First-principles data

DD-RSH-CAM predicts that a Mo-for-Ge substitution in α-GeTe has a distance from the Mo atom to its nearest neighbour, Te (charge +1) of 2.82 Å, a displacement of the Mo atom from the lattice site (charge +1) of 0.29 Å, a distance from the Mo atom to its nearest neighbour, Te (charge 0) of 2.86 Å and a displacement of the Mo atom from the lattice site (charge 0) of 0.25 Å.